When the reaction Hf(NMe2)4 → C8H23HfN4* + H* (by C-H scission; Hf(NMe2)4 = tetrakis(dimethylamido)hafnium) at a full inhibitor layer of butanal (bound by butanal → C4H7O* + ½ H2; 3.8 per nm²), less one molecule per cell, on clean (0001) surface of ruthenium (1.57 nm² surface unit cell) is calculated with r2SCAN+rVV10, the reacting C-H distance at the transition state is 1.61 angstrom, the reacting H-Ru distance at the transition state is 1.70 angstrom and the reacting C-Ru distance at the transition state is 2.35 angstrom.
When the reaction RuCp2 → C10H9Ru* + H* (by C-H scission; RuCp2 = bis(cyclopentadienyl)ruthenium) at a full inhibitor layer of aniline (bound by aniline → C6H6N* + ½ H2; 5.4 per nm²), less one molecule per cell, on clean (111) surface of copper (1.48 nm² surface unit cell) is calculated with r2SCAN+rVV10, the reacting C-H distance at the transition state is 1.99 angstrom, the reacting H-Cu distance at the transition state is 1.74 angstrom and the reacting C-Cu distance at the transition state is 2.07 angstrom.
We ran r2SCAN+rVV10 on the reaction Ru(EtCp)2 → C14H17Ru* + H* (by C-H scission; Ru(EtCp)2 = bis(ethylcyclopentadienyl)ruthenium) at a full inhibitor layer of pyridine (bound by pyridine → C5H4N* + ½ H2; 4.7 per nm²) on clean (110) surface of tungsten (1.48 nm² surface unit cell) (remark: the inhibitors move aside, over an unknown barrier) and found that its reacting C-H distance at the transition state is 1.60 angstrom, its reacting H-W distance at the transition state is 1.85 angstrom and its reacting C-W distance at the transition state is 2.51 angstrom.